Simulation summary

amorphous InGaZnO4, Zn atom (bonded to 5 O; 2.68 Å from the defect) at interstitial H (charge -1; as a hydroxyl; nearest metals Zn at 2.5 Å, Ga at 2.6 Å, Ga at 2.6 Å, Zn at 2.7 Å and In at 3.0 Å) | r2SCAN (remark: not checked against measurements; a learned potential made the glass; it may ionize in a larger cell; metals trap two of the electrons, and in HSE06 such forms are almost never as stable as charge +1; includes a lasting rearrangement of the glass; without the cell's charged background, about 0.2 eV higher per unit of positive charge; with the core hole its sign may differ) | initial-state Zn 1s core-level binding energy shift relative to the Zn average in the defect-free film -0.20 eV | initial-state Zn 1s core-level binding energy shift relative to the same atom in the defect-free structure 0.22 eV
a free-standing (011) film of 8 cation layers cut from polar orthorhombic (Pca21) HfO2, polar axis c, with 4 H2O taken up on each face and 1 × (H⁺ taken off on the positive face and H⁺ added on the negative face) per 37 Å² cell | PBEsol on r2SCAN+rVV10 geometries (remark: not checked against measurements; rough, as the bare film leaves this phase) | H2O adsorption energy per cell relative to the bare film (negative = favorable) -8.893 eV
step in which adsorbed CH2C(C)C(C)CH2O and adsorbed O react to give adsorbed CH2C(C)C(C)CHO and adsorbed OH on Ru(0001) | harmonic transition-state theory on r2SCAN+rVV10//rev-vdW-DF2 (remark: the same calculation in rev-vdW-DF2 missed its lab check on barriers) | log10 of the forward rate coefficient in s⁻¹ per surface site at 200 °C, for unit coverages of the reactants -6.6 | log10 of the forward rate coefficient in s⁻¹ per surface site at 300 °C, for unit coverages of the reactants -3.1 | log10 of the forward rate coefficient in s⁻¹ per surface site at 400 °C, for unit coverages of the reactants -0.6 | common logarithm of the rate constant of the back reaction in s⁻¹ per site, at 300 °C and unit coverages -0.3
OH-terminated anatase TiO2(001) (4.7 terminal OH nm⁻²), surface O atom (bonded to Ti, and to Ti of the adsorbate; 0.2 Å below the adsorbate-free surface's top heavy atom) beside the adsorbed product of the step O-H* + Ti(OiPr)4 → O-Ti(OiPr)3* + iPrOH, surface concentration Γ = 0.78 nm⁻² | HSE06 ΔSCF on r2SCAN+rVV10 geometries (remark: its lab check passed, but had no case like this; the real surface's full reconstruction is left out; the product may have lower forms) | O 1s BE (vs. E_vac of the adsorbate-free surface, one-point calibration to experiment) 535.29 eV | ΔEB(O 1s) relative to the substrate line -0.46 eV
gaseous RhCl(OH)⁺, triplet, cation of: chloro(hydroxo)rhodium | r2SCAN-D4//ωB97X-D3(BJ) (remark: the singlet is spin-contaminated, so the true gap may differ much) | relative electronic energy of the singlet (triplet = 0) 0.17 eV
gaseous tBu, name: tert-butyl radical | binary-encounter-Bethe (BEB) theory on Hartree-Fock orbitals with an ωB97M-V threshold (remark: not checked against measurements) | total electron impact ionisation cross-section at 8 eV 0.145 Å² | total electron impact ionisation cross-section at 10 eV 0.436 Å² | total electron impact ionisation cross-section at 12 eV 0.681 Å² | total electron impact ionisation cross-section at 15 eV 1.36 Å² | total electron impact ionisation cross-section at 20 eV 3.73 Å² | total electron impact ionisation cross-section at 30 eV 7.35 Å²
wurtzite Al0.83Sc0.17N with Ga on 33.3% of the cation sites, stress-free, one quasi-random Al24Ga16Sc8N48 cell | r2SCAN+rVV10 | theoretical density 4.288 g/cm3 | effective polar optical phonon frequency in the plane normal to c 602 cm-1 | effective polar phonon frequency along c 536 cm-1
amorphous gallium-zinc oxide (1:1 Ga:Zn), Ga atom (neighbours O at 1.88, 1.88 and 1.89 Å; nearest metal Zn at 2.94 Å; 1.81 Å from the defect) with the most spin in its sphere at an O vacancy (charge +1; the missing O was bonded to 2 Ga and 1 Zn; nearest metals Ga at 1.8 Å, Zn at 2.5 Å, Ga at 2.7 Å, Zn at 3.6 Å and Ga at 3.7 Å) | HSE06 on r2SCAN geometries (remark: not checked against measurements; a learned potential made the glass; this method's Ga and In couplings were 30 to 70% too small in two measured radicals; the isotropic part lacks core polarization; this form is never the stable one in HSE06) | Fermi contact term of the ⁶⁹Ga nucleus 3555 MHz | ⁶⁹Ga principal hyperfine coupling (smallest in magnitude) 3472 MHz | gallium-69 principal hyperfine parameter A of intermediate magnitude 3473 MHz | principal value of A(⁶⁹Ga) with the largest magnitude 3720 MHz
gas-phase reaction HF + SiH(NH2)3 → H2 + SiF(NH2)3, second reactant: a molecular model of a hydride on nitride; surface modeled: silicon nitride | transition-state theory with Eckart tunneling on ωB97M-V//ωB97X-D3(BJ) (remark: not checked against measurements) | common logarithm of the limiting high-pressure reaction probability per collision at 100 °C -15.7 | common logarithm of the limiting high-pressure reaction probability per collision at 200 °C -13.4 | common logarithm of the limiting high-pressure reaction probability per collision at 300 °C -11.9 | common logarithm of the limiting high-pressure reaction probability per collision at 400 °C -10.8
gas-phase reaction PF3 + NH3 → PF2(NH2) + HF | ωB97M(2)//PBE0-D3(BJ) (remark: not checked against measurements) | ΔrH(298 K) 49.2 kJ/mol
gas-phase reaction SiCl(CH3)3 + Si(NH2)4 → Si(CH3)3(NHSi(NH2)3) + HCl, second reactant: a molecular model of an amino group; surface modeled: silicon nitride | PBE0-D3(BJ)//ωB97X-D3(BJ) (remark: not checked against measurements) | singlet TS enthalpy at 298 K with respect to the isolated reactants (step 1 of 2) 69.7 kJ/mol
perovskite-phase SrTiO3 with Hf occupying 1 of the Ti sites in 4 formula units, (001) epitaxy on SrRuO3, misfit fully accommodated elastically, film symmetry P4 | r2SCAN+rVV10 (remark: not checked against measurements; functionals give different space groups; for one orientation of the dopants) | strain-induced energy change ΔE from the zero-stress state 1.3 meV per formula unit | mean of the two in-plane principal stresses (tension taken as positive) -1.1 GPa | biaxial epitaxial strain η (negative = compressive, positive = tensile) -0.91 %